Computed values

## GeC5 (P3m1), +2.4% biaxial strain in the (0001) plane
r²SCAN results
computed smallest direct gap: 2.492 eV

## zinc blende indium(III) phosphide, uniaxial ε_[001] = +2.4%, ε_⊥ = 0
PBE0 results
computed smallest direct gap: 1.806 eV
experiment: unstrained InP (zincblende, F-43m): band gap 1.34 eV (300 K, direct)

## ordered Ga₀.₅Al₀.₅Se₀.₅S₀.₅ (P3m1), biaxially strained by +2.4% in the (0001) plane
GW (G₀W₀@PBE) results
computed smallest direct gap: 2.160 eV

## ScTlS2 (P63/mmc), -1.2% biaxial strain in the (10-10) plane
GGA-PBE results
computed smallest direct gap: 1.535 eV

## ordered K₀.₅Li₀.₅AuS (Amm2), biaxially strained by +0.8% in the (001) plane
PBE+D3(BJ) results
computed smallest direct gap: 2.161 eV

## Na₆GeWO₈ (P2)
r²SCAN results
computed smallest direct gap: 3.488 eV

## RuLiN (P6₃mc), biaxially strained by +0.8% in the (0001) plane
PBE0 results
computed smallest direct gap: 2.061 eV

## SiGe (C2/c), at 2 GPa
GW (G₀W₀@PBEsol) results
computed smallest direct gap: 1.077 eV